crystal & space group & case & expt. & theory & remark & result \\
\hline
LiInSi2O6 & C2/c & (001) surface, 7.6 Å film & - & HSE12 & - & computed energy band gap 3.82 eV \\
Cd5OS4 & I-4m2 & (100) surface, 8.1 Å film & - & r2SCAN & doubtful: the cells may differ in a second way, such as a distortion that only some of them made, so their differences needn't come from the stated change & γ$_{surf}$ 0.48 J/m2 \\
(100)-oriented NaCsTe surface & P4/nmm & 7.9 Å thick film & - & HISS & - & electron affinity 1.92 eV \\
Ag$_{3}$Au$_{2}$ & - & slab cut parallel to the (100) plane, roughly 10 angstroms thick & - & r2SCAN & - & work function φ 4.72 eV \\
trigonal BaSi$_{2}$ & - & - & BaSi2 (Pnma): formation enthalpy = -36.6 kcal/mol (298 K) & HSE06 & doubtful: it includes the strain energy of another functional's geometry & formation energy per atom -0.37 eV atom⁻¹ \\
Hf3Pt2PdZnIn2 & Cm & neutral Zn interstitial, 27-atom cell & - & r2SCAN & - & greatest distance moved by any host atom 0.565 angstrom \\
(100)-oriented IrLaSbO surface & P4/nmm & 12.6 Å thick film & - & vdW-DF-C09 & - & density of electronic states g(E) within roughly 0.2 eV on either side of the Fermi level 0.270 states/eV per atom \\
WO3 & P4/nmm & - & - & r2SCAN & - & polycrystalline shear modulus in the Voigt-Reuss-Hill approximation 99.88 GPa; Young's modulus (Voigt–Reuss–Hill average) 252.1 GPa; elastic stiffness coefficient c$_{11}$ 361.6 GPa; elastic stiffness coefficient c$_{12}$ 207.5 GPa; elastic stiffness coefficient c$_{13}$ 94.31 GPa; elastic stiffness coefficient c$_{33}$ 200.0 GPa \\
USbTe & P4/nmm & zirconium substitutional on uranium (Zr$_{\mathrm{U}}$), 1/8 substitution & - & PBEsol & - & unit-cell parameter a 4.232 angstrom; cell length c 8.811 angstrom; average bond length at the dopant site (9 nearest neighbors) 3.084 angstrom; ΔV/V (per-atom volumes) -0.910 % \\
(001)-oriented Sn$_{2}$Zn$_{2}$Y surface & Cmcm & 4.3 Å thick film & - & LDA & - & computed energy band gap 0.00 eV \\
Al$_{4}$GaAs$_{2}$Sb$_{3}$ & I-4m2 & - & - & r2SCAN & - & formation energy per atom -0.35 eV atom⁻¹ \\
Ga$_{2}$Zn$_{6}$Y & P4/mmm & neutral antisite gallium on the yttrium sublattice (Ga$_{\mathrm{Y}}$), 36-atom simulation cell & - & r2SCAN & - & density of electronic states g(E) within roughly 0.4 eV on either side of the Fermi level 0.241 states/eV per atom \\
(110)-oriented SnCuSb surface & F-43m & 4.6 Å thick film & - & PBEsol & - & work function φ 4.43 eV \\
(010)-oriented ZnCaBa surface & C2/m & 4.4 Å thick film & - & LDA & - & computed energy band gap 0.00 eV \\
Sn$_{2}$Zn$_{4}$SiGeN$_{8}$ & Pm & - & - & r2SCAN & - & mean bond length at the Ge site for 4-fold coordination 1.864 angstrom; mean bond length at the Si site for 4-fold coordination 1.761 angstrom \\
Al$_{4}$Ga$_{3}$CuBa$_{2}$ & C222 & lead substitutional on gallium (Pb$_{\mathrm{Ga}}$) (5-fold site), 1/9 substitution & - & PBEsol & - & ΔE$_{sub}$ 0.58 eV \\
Y4CTe2 & C2/m & - & - & vdW-DF-cx & doubtful: it includes the strain energy of another functional's geometry & formation energy per atom -1.02 eV atom⁻¹ \\
Mn$_{3}$CrS$_{6}$ & R-3 & neutral manganese vacancy (V$_{\mathrm{Mn}}$) (site 2 of 2), relative to the pure elements, supercell of 30 atoms & - & MACE-MPA-0 (machine-learned potential) & - & energy of formation 1.98 eV \\
TiAgAl2 & I-4m2 & - & - & MACE-MPA-0 (machine-learned potential) & without LO-TO splitting & top zone-centre optical mode 301 cm^-1 \\
ZrGeO4 & I41/a & Bi substituting for Zr, 1 in 8 & - & HSE06 & - & computed largest energy gap near the Fermi level 3.842 eV; computed energy separation between the highest filled and lowest empty states 0.000 eV \\
Ge4SSe2Te & Pm & - & - & r²SCAN+rVV10 & - & orientationally averaged effective hole mass (harmonic average) 1.660 m_e \\
(010)-oriented HfGeN$_{2}$O surface & Cc & 12.3 Å thick film & - & HSE03 & - & computed minimum vertical band gap 2.713 eV \\
Ba2Pd6AlAs & R-3m & Ga substituting for Al, 1 in 4 & - & PBEsol & - & ΔE$_{sub}$ 0.16 eV \\
CuBS2 & I-42d & Rh substituting for Cu, 1 in 8 & - & r2SCAN & - & ΔE$_{sub}$ 1.49 eV \\